DFT results

crystal & space group & system & functional & remark & isotropic component of the aluminum-27 hyperfine interaction [MHz] & b(²⁷Al) = (A_∥ − A_iso)/2 [MHz] \\
\hline
wurtzite aluminum nitride & - & Sc–vacancy defect pair (ScAl–VN), charge 0, spin 1/2, about Cs symmetry, nucleus: Al with 4 N at 1.87 to 1.90 Å, 5.35 Å from the atom with the most spin, mean of 2 alike & PBEsol on HSE06 geometries & the isotropic part lacks core polarization & 25.8 & 1.64 \\
sapphire (aluminum oxide) & - & interstitial W (W_i), charge +2, spin 1, about S6 symmetry, nucleus: Al with 6 O at 1.81 to 2.00 Å, 2.89 Å from the atom with the most spin, mean of 6 alike & hybrid DFT (HSE06) & the isotropic part lacks core polarization & 4.82 & 0.69 \\
ordered Hf0.5Zr0.5O2 & #7 & Al–Ta defect pair (AlHf–TaHf), polar orthorhombic phase, Hf and Zr in alternate (001) planes, charge +1, spin 1/2, about C1 symmetry, nucleus: Al with 6 O at 1.91 to 1.98 Å, part of the defect, 1.95 Å from the atom with the most spin & r2SCAN on HSE06 geometries & the isotropic part lacks core polarization & -25.2 & 0.73 \\